crystal	symmetry	system	method	remark	result
bare TiN(100) versus amorphous Si3N4 with 4.3 NH2 and 4.3 NH per nm²	-	initial uptake of RuO4 after the inhibitor ethanol (100 Pa; a full layer wherever it stays), precursor at 10 Pa	transition-state theory on rev-vdW-DF2//r²SCAN+rVV10 (no better than guessing on published processes)	this method missed its lab check on sticking probabilities; first steps on ideal surfaces, not a film's selectivity; one patch of a glass that a learned potential made; the limits are for a further step that takes 1 s or no time; the slab has a lower form; this approach missed its lab check on selectivity; uptake on Si3N4 is rough; uptake on TiN(100) is rough	lower bound on log₁₀(r_TiN(100)/r_Si₃N₄) at 350 °C 7.8; upper limit of the common logarithm of the ratio of the uptake rate on the (100) surface of TiN to that on Si₃N₄ at 350 °C 10.1
amorphous In-Ga-Zn oxide (In:Ga:Zn = 4:1:1)	-	Ga atom (bonded to 5 O; 3.77 Å from the defect) at an O vacancy holding one H (charge -1; as H on metal; the missing O was bonded to 4 In; nearest metals Ga at 1.7 Å, In at 1.7 Å, In at 1.8 Å, In at 3.2 Å and Zn at 3.6 Å)	LAK on r²SCAN geometries	such values missed their lab check; a learned potential made the glass; it may ionize in a larger cell; metals trap two of the electrons, and in HSE06 such forms are almost never as stable as charge +1	⁷¹Ga quadrupolar coupling constant C_Q -15.1 MHz
alpha-quartz O₂Si	-	Si monovacancy, charge -3, spin 1/2, about C1 symmetry, nucleus: Si with 4 O at 1.57 to 1.66 Å, 3.75 Å from the atom with the most spin	DD-PBE0 on HSE06 geometries	HSE06, which gave the structure, may spread the hole too far	N↑ − N↓ in the atom's Voronoi cell 0.008 electrons
amorphous gallium-zinc oxide (1:2 Ga:Zn)	-	Ga atom (bonded to 4 O; 2.28 Å from the defect) at interstitial H (charge -1; as a hydroxyl; nearest metals Ga at 2.3 Å, Ga at 2.5 Å, Ga at 2.6 Å, Zn at 3.1 Å and Zn at 3.1 Å)	LAK on r²SCAN geometries	such values missed their lab check; a learned potential made the glass; metals trap two of the electrons, and in HSE06 such forms are almost never as stable as charge +1	⁷¹Ga quadrupolar coupling constant C_Q -13.8 MHz
As₂Se₃	No. 12	Cr incorporated on the As sublattice, 4i Wyckoff site, 6 Se neighbours, mean distance 2.68 Å	DD-RSH-CAM	a charge may not be stable; this method missed its lab check	q_max (stable charge states) 0.00 e; lowest stable defect charge state -1 e
Si	Fd-3m	ordered alloy with B on 1 of 16 Si sites, neutral Si15B cell of symmetry F-43m, in tension along [111], other stresses relaxed	r²SCAN	-	bond distance r_Si–B (bond with the largest elongation, ε_tensile = 12.5%) 2.378 Å; bond distance r_Si–B (bond with the largest elongation, ε_tensile = 15%) 2.497 Å; bond distance r_Si–B (bond with the largest elongation, ε_tensile = 16.2%) 2.707 Å; bond distance r_Si–B (bond with the largest elongation, ε_tensile = 17.5%) 2.866 Å; bond distance r_Si–B (bond with the largest elongation, ε_tensile = 18.8%) 3.093 Å; bond distance r_Si–B (bond with the largest elongation, ε_tensile = 20%) 3.302 Å
Ni(CH₃N(CH₃)CH₂CHN(CH₃)CH₃)Cl₂ adsorbed on a (110)-oriented NiAl substrate with a mixed Al/Ni terminating layer	-	-	rev-vdW-DF2	some starts fell apart, so it may be short-lived	net adsorbate charge (Bader partitioning of the electron density) -2.14 e; ΔWF on adsorption, 1.64 nm² per adsorbate -0.85 eV; highest harmonic vibrational frequency of the adsorbate 3048 1/cm
unmodified (1̄11) face of monoclinic-phase HfO₂	-	ligand transfer O* + CCl4 → O-CCl3* + Cl*, which hands Cl to a top Hf atom (originally bonded to 6 O), periodic surface cell, 1.31 nm² in area	r²SCAN+rVV10	-	change in zero-point energy on adsorption, before reaction 0.03 eV
bare WC(0001), ending in W	-	reaction MoOCl4 → MoOCl3* + Cl*, 0.88 nm² of surface per supercell	r²SCAN+rVV10	not checked against measurements	final-state energy with products adsorbed, relative to reactants at infinite separation -6.37 eV
amorphous Al₂O₃ surface with an OH density of 7.2 nm⁻²	-	reaction PH3 → PH2* + H* (with the H going to the surface's O), 1.11 nm² slab cell, gas phase at 10 Pa	transition-state theory on HSE06-D3(BJ)//r²SCAN+rVV10	r2SCAN+rVV10 missed its lab check on sticking probabilities; includes a surface proton's move; one patch of a glass that a learned potential made; other bonds change too; the product can fall back, so it assumes a further step that takes 1 s; the slab has a lower form	base-10 logarithm of the per-site net rate in s⁻¹ at 150 °C, assuming no competing reactions -12.8; base-10 logarithm of the per-site net rate in s⁻¹ at 250 °C, assuming no competing reactions -12.4; base-10 logarithm of the per-site net rate in s⁻¹ at 350 °C, assuming no competing reactions -12.1; base-10 logarithm of the per-site net rate in s⁻¹ at 450 °C, assuming no competing reactions -11.9
non-crystalline In–Ga–Zn oxide with [In]:[Ga]:[Zn] = 3:1:1	-	In atom (neighbours O at 2.09, 2.14, 2.16, 2.19 and 2.25 Å; nearest metal In at 3.24 Å; 4.52 Å from the defect) at an O vacancy (charge +1; the missing O was bonded to 1 In and 3 Zn; nearest metals In at 2.1 Å, Zn at 2.2 Å, Zn at 2.5 Å, Zn at 2.7 Å and Zn at 3.3 Å)	HSE06 on r²SCAN geometries	not checked against measurements; a learned potential made the glass; it may ionize in a larger cell; this method's Ga and In couplings were 30 to 70% too small in two measured radicals; the isotropic part lacks core polarization; this form is never the stable one in HSE06	A_iso(¹¹⁵In) 182 MHz; smallest-magnitude principal value of the ¹¹⁵In hyperfine tensor 181 MHz; second-strongest principal hyperfine coupling to the indium-115 nucleus 181 MHz; ¹¹⁵In hyperfine interaction along the principal axis of strongest coupling 185 MHz
reactant-side complex on the gas-phase pathway from NH₃ + cyclo[OSiH₂OSiH₂] to NH₂SiH₂OSiH₂OH	-	singlet; second reactant: a molecular model of a siloxane ring of two Si; surface modeled: silica	PW6B95-D3(BJ)//ωB97X-D3(BJ)	not checked against measurements	enthalpy change from the free reactants at 298 K -40.1 kJ/mol
the gas-phase dissociative electron attachment e⁻ + InCl2(NMe2) → InCl(NMe2) + Cl⁻	-	-	PBE0-D3(BJ)//ωB97X-D3(BJ)	not checked against measurements	thermodynamic threshold energy at 0 K 0.08 eV
polar orthorhombic (Pca21) ZrO2 with Y on 6.25% of the cation sites and compensating vacancies on 1.56% of the O sites	-	stress-free, one quasi-random Zr30Y2O63 cell	r²SCAN	-	mean static k value at fixed strain 26.0; direction-averaged optical permittivity 4.94; static dielectric constant for E ∥ a (long axis), clamped cell 21.7; constant-strain static dielectric constant, b-axis component 27.4; static dielectric constant parallel to the polarization axis c at constant strain 29.0
non-crystalline In–Ga–Zn oxide with [In]:[Ga]:[Zn] = 2:2:1	-	O atom (bonded to 1 In, 2 Ga and 1 Zn; to 2 In and 2 Ga without the defect; 3.26 Å from the defect) at interstitial H (charge -1; as a hydroxyl; nearest metals Zn at 2.5 Å, In at 2.6 Å, In at 2.6 Å, Zn at 2.9 Å and Ga at 3.0 Å)	r²SCAN	such values missed their lab check; a learned potential made the glass; metals trap two of the electrons, and in HSE06 such forms are almost never as stable as charge +1; includes a lasting rearrangement of the glass	¹⁷O quadrupolar coupling constant C_Q -2.99 MHz; quadrupole asymmetry parameter η 0.75
(001)-oriented polar orthorhombic ZrO₂ (space group Pca2_1) between short-circuited vanadium-terminated VN(111) electrodes	-	film of 8 cation layers, rocksalt VN strained to the film lattice, monodomain with sharp interfaces, P relative to cubic fluorite, layers numbered from one interface to the other in the direction of P	r²SCAN+rVV10	not checked against measurements; the electrode is strained by up to 5.0%	average cation Bader charge in cation layer 1 2.36 e; average cation Bader charge in cation layer 2 2.67 e; average cation Bader charge in cation layer 3 2.68 e; average cation Bader charge in cation layer 4 2.68 e; average cation Bader charge in cation layer 5 2.68 e; average cation Bader charge in cation layer 6 2.68 e
dissociation of Al(N(CH₃)₂)F* into AlF* and N(CH₃)₂* on Al/Ir-terminated IrAl(110)	-	-	RPBE//rev-vdW-DF2	-	activation energy from the adsorbed reactant 0.92 eV
gaseous HfMe2	-	-	r²SCAN-D4//PBE0-D3(BJ)	-	energy of the triplet relative to the singlet 22.7 kJ/mol
second transition state in the aqueous cleavage of the B-O bond of B(OH)2-OSi(OH)3 (a cluster model of borosilicate glass) by water (helped by ethylenediamine)	-	3 further explicit waters, etchant at 1 mol/L, associative path; at this point: 2 H transfers	ωB97M-V/SMD//B3LYP-D4	-	WBI(B–O_leaving) 0.80; IAO charge on the central B atom 0.89 e; IAO atomic charge on the departing O atom -0.91 e
CCCHO on the (111) surface of copper	-	-	r²SCAN+rVV10//rev-vdW-DF2	the same calculation in rev-vdW-DF2 missed its lab check	formation energy relative to CH₄(g), H₂O(g) and H₂(g) 6.21 eV
aqueous-phase reaction of the HF₂⁻ anion with the cyclic silicon nitride cluster Si(OH)₂NH(SiH₂NH) that breaks the Si–N bond of Si(OH)₂-NH	-	associative pathway, 3 additional explicit waters, etchant concentration 1 mol/L	ωB97M-V/SMD//B3LYP-D4	this method missed its lab check; the change with temperature is unreliable; ωB97M-V's Si-N barriers are far below those from measured etch rates	effective activation Gibbs energy at 80 °C (maximum rise above the lowest preceding minimum, reactants included) 50.1 kJ/mol; log10 k (Eyring, per bond, k in s⁻¹, 80 °C, 1 M etchant) 5.5
O vacancy near the amorphous Al₂O₃/amorphous InGaZn₄O₇ interface	-	site with 2 Al and 2 Zn neighbors in amorphous Al₂O₃, 0.1 Å away from interface 1, electron chemical potential at the a-InGaZn₄O₇ VBM, with respect to O₂ molecules	HISS	one site in one model; a nearby site is lower; a lower state of another sort isn't counted; not converged with the cell's size; a lower structure may be missing; not checked against measurements	formation energy (q = +2) -1.22 eV
isolated Al⁰–V⁰ atom pair	-	lowest electronic state found, unrestricted calculation	scalar-relativistic r²SCAN	spin-contaminated, so the true ground state's may differ	net number of unpaired spins at a separation of 1 Å 2; net number of unpaired spins at a separation of 1.1 Å 2; net number of unpaired spins at a separation of 1.6 Å 2
HCl* → Cl* + H* on Ru(0001)	-	-	RPBE//rev-vdW-DF2	no saddle was found on the path; the top lies below the separated reactants or products	E_max of the proposed path vs. gas-phase reactant 0.04 eV
LiNbO3	R3c	LiNbO3-type structure, in biaxial tension in (0001), equal strains in the plane, free along its normal	r²SCAN	-	ε_⊥ at biaxial strain ε_∥ = 0.8% -0.4 %; ε_⊥ at biaxial strain ε_∥ = 2% -1.0 %; ε_⊥ at biaxial strain ε_∥ = 4% -1.9 %
AlF* → Al* + F* on Rh(211)	-	-	r²SCAN+rVV10//rev-vdW-DF2	the same calculation in rev-vdW-DF2 missed its lab check; the slab's lower magnetic state isn't used	activation energy from the adsorbed reactant 1.79 eV; energy of the activated complex relative to the reactant in the gas phase -2.69 eV
4H-CSi	-	carbon divacancy, both on k sites of C, spin moment 0 μB in charge state 0 and 1 μB in charge state -1	DD-r²SCAN	such values missed their lab check	energy released on relaxing charge state 0 from the equilibrium geometry of charge state -1 to its own 0.49 eV; Huang–Rhys S of the final charge state 0 after a vertical transition at the geometry of charge state -1 12; effective phonon energy ħΩ in charge state 0, along the 0/-1 configuration coordinate 36 meV; energy released on relaxing charge state -1 from the equilibrium geometry of charge state 0 to its own 0.44 eV; Huang–Rhys S of the final charge state -1 after a vertical transition at the geometry of charge state 0 11; effective phonon energy ħΩ in charge state -1, along the 0/-1 configuration coordinate 36 meV
InGaZnO₄ quenched into the amorphous state at 270 K ps⁻¹	-	Zn atom (bonded to 4 O at 1.93 to 2.09 Å), defect-free, melt-quenched sample 4	LAK on r²SCAN geometries	such values missed their lab check; a learned potential made the glass; the sign means little, as η is near 1	⁶⁷Zn C_Q -18.6 MHz
non-crystalline In–Ga–Zn oxide with [In]:[Ga]:[Zn] = 2:1:3	-	O atom (bonded to 2 In and 1 Ga; 3.10 Å from the defect) at an O vacancy (charge 0; the missing O was bonded to 2 In, 1 Ga and 1 Zn; nearest metals In at 1.9 Å, In at 2.2 Å, Ga at 2.4 Å, Zn at 3.0 Å and Zn at 3.4 Å)	r²SCAN	not checked against measurements; a learned potential made the glass; includes a lasting rearrangement of the glass; with the core hole its sign may differ	initial-state O 1s binding energy relative to the average for oxygen in the defect-free film 0.23 eV; defect-induced initial-state shift in the O 1s binding energy of the same atom 0.18 eV
isolated Tc⁰–Pd⁰ atom pair	-	lowest-lying state found, measured from the free-atom dissociation limit	scalar-relativistic r²SCAN	not checked against measurements; r2SCAN's free Tc atom has a configuration that isn't the lowest in CCSD(T)	interaction energy ΔE_int at 1 Å 194.3 eV; interaction energy ΔE_int at 1.1 Å 118.7 eV; interaction energy ΔE_int at 1.2 Å 72.75 eV; interaction energy ΔE_int at 1.3 Å 44.51 eV; interaction energy ΔE_int at 1.4 Å 27.14 eV; interaction energy ΔE_int at 1.5 Å 16.53 eV
V_O in a-In-Ga-Zn-O (In:Ga:Zn = 1:1:4)	-	N = 156 atoms, sample 5	HSE06 (relaxed in HSE06) + transition-state theory with r²SCAN prefactors	a learned potential made the glass; not checked against measurements; corrected for the glass's own relaxation	E_a(D) of the defect (q = +2, 100–400 °C) 1.40 eV; base-10 logarithm of the diffusivity prefactor D_0 in cm²/s in the +2 charge state, 100–400 °C -1.0
Mo₃₅Al₆₅ as a non-crystalline solid	-	melt-quench model, fixed atomic positions	LDA + Kubo-Greenwood on PBEsol geometries	the same calculation in r2SCAN missed its lab check on glasses; a learned potential made the glass	residual electrical resistivity 240 μΩ cm